Simulation summary

[HSE] GaAl₄PAs₄ (space group P1): computed width of the largest electronic gap close to EF = 2.056 eV, computed HOMO-LUMO gap = 2.056 eV
[HSE] nickel metasilicate (space group C2/c), (001) facet, 4.9 Å film: largest atomic spin magnetic moment = 1.749 Bohr magnetons
[PBEsol+SOC] gadolinium monosilicide (space group Pnma), (010) facet, 5.8 Å film: surface energy γ = 1.3 J/m^2
[mBEEF] Sr₂InSn (space group Fm3̄m), (110) facet, 5.6 Å film: computed Eg = 0.0 eV
[LDA] MgO2 (space group Pa-3), Br substituting for O, 1 in 32 (remark: doubtful: it includes the strain energy of another functional's geometry): ΔE_sub = 3.9 eV
[PBE0] SrAsH (space group P21/m), Si substituting for As, 1 in 16: computed HOMO-LUMO gap = 1.156 eV, cell spin magnetic moment = 1 Bohr magnetons, largest atomic spin magnetic moment = 0.191 Bohr magnetons
[HSE] BeZnHg₃Te₅ (space group P1): energy of mixing ΔE_mix (reference states: BeZn₄Te₅ and BeHg₄Te₅, both in space group I4̄) = 2.613 meV atom⁻¹
[vdW-DF-cx] MgCd₃Zn₂S₆ (space group P31m), (101̄0) facet, 12.0 Å film (remark: doubtful: it includes the strain energy of another functional's geometry): surface energy γ = 0.5 J/m^2
[HISS] pyrite-type GeN2 (space group Pa-3), (001) surface, 4.7 Å film: electron affinity χ = 3.1 eV
[HSE] NbPt, (100)-cut slab, about 9 Å thick, with V for the outermost Nb: density of states within about 0.2 eV of the Fermi energy = 0.578 states/eV per atom, electron spin polarization in an energy window around EF = 9.16 %, largest atomic spin magnetic moment = 2.392 Bohr magnetons
[PET-OMat-S (machine-learned potential)] RbLiTeCl6 (space group P312): lowest optical-branch frequency at the BZ center (negative for an imaginary mode) = 42.72 1/cm
[HSE] RuNi₃Al₄ (space group P4/mmm), substitutional Pt impurity at the Ni site (next to 8 Al and 6 Ni), 1 in 12: density of states within about 0.4 eV of the Fermi energy = 0.258 states/eV per atom